First-principles data

At the PBEsol level, MnBaAs [P4/nmm, #129] shows an elastic constant C13 of 14.56 GPa, an elastic constant C33 of 30.26 GPa, an elastic constant C44 of 5.36 GPa, a max. atomic spin moment ms of 1.904 μB and a νH of 0.280.